In2Ga2AlAs5 [Cm], +1.5% uniaxial strain along [001] by DFT-PBEsol -> average volume per atom 24.9 A^3/atom